First-principles data

When a surface Zr atom (bonded to 6 O, and to Cl of the adsorbate; 1.6 Å below the adsorbate-free surface's top heavy atom; one of 2 alike) beside intact adsorbed BCl3 on hydroxyl-covered monoclinic ZrO2(-111) with a bridging OH density of 4.5 × 10¹⁴ cm⁻² (coverage 0.75 per nm²) is calculated with r²SCAN+rVV10 (remark: a bond of the surface opens), the distance from Zr to its nearest bonded O neighbour is 2.00 Å, the d_max(Zr–O) is 2.38 Å and the interatomic distance of the Zr-Cl bond (substrate to adsorbate) is 2.88 Å.